Calculated properties

compound & system & theory & remark & result \\
\hline
amorphous oxide with a metal composition of In:Ga:Zn = 5:1:6 & O atom (neighbours Zn at 1.88 Å (which has 4 O), Zn at 1.92 Å (4 O), In at 2.11 Å (6 O); 3.79 Å from the defect) at an O vacancy holding one H (charge -1; as H on metal; the missing O was bonded to 2 In and 2 Zn; nearest metals Zn at 1.9 Å, In at 2.1 Å, In at 2.1 Å, Zn at 2.5 Å and In at 3.2 Å) & DFT-r2SCAN & such values missed their lab check; a learned potential made the glass; it may ionize in a larger cell; metals trap two of the electrons, and in HSE06 such forms are almost never as stable as charge +1 & nuclear quadrupole coupling constant C_Q of ¹⁷O 3.93 MHz; EFG asymmetry parameter η 0.14 \\
amorphous oxide with a metal composition of In:Ga:Zn = 1:3:6 & O atom (bonded to 1 In and 2 Zn; to 1 In and 3 Zn without the defect; 3.48 Å from the defect) at an O vacancy holding two H (charge +2; as one H on metal and a hydroxyl; the missing O was bonded to 1 In, 1 Ga and 2 Zn; nearest metals Ga at 1.9 Å, Zn at 2.0 Å, Zn at 2.2 Å, In at 3.1 Å and Ga at 3.5 Å) & HSE06 on r2SCAN geometries & such values missed their lab check; a learned potential made the glass; the sign means little, as η is near 1 & nuclear quadrupole coupling constant C_Q of ¹⁷O -5.01 MHz \\